| crystal | space group | system | theory | minimum optical phonon frequency ω_min at the Γ point (imaginary modes negative) [1/cm] |
|---|---|---|---|---|
| BaSrPdAg | F-43m, No. 216 | - | WC | 68.43 |
| TaNi2Al | Fm-3m | +1% biaxial strain in the (001) plane | r2SCAN | 122.8 |
| VTa2NbC4 | Pmmm | - | PBEsol | 115.4 |
| CrB-type NiB | - | uniaxial strain ∥ [010]: -1.5% | HISS | 210.9 |
| Li2GeSe2Te | Imm2, No. 44 | under biaxial strain of +3% in the (001) plane | PBEsol | 54.99 |
| Zr2B | R-3m | - | HSE06 | 52.98 |
| NbCuNi6 | Cmmm, No. 65 | P = 2 GPa | r2SCAN | 90.25 |
| AuNi2Sn | P4/mmm | - | N12 | 41.72 |
| Hf2MoIn | P4/mmm, No. 123 | P = 4 GPa | PBEsol | 97.61 |
| PdAuZn | I4mm, No. 107 | - | PBEsol | 97.56 |
| ε-InSe | - | strained +1.12% in shear between [1-100] and [0001] | rVV10 | 18.80 |
| In4Sb3Bi | P-43m, No. 215 | - | MACE-MPA-0 (machine-learned potential) | 37.37 |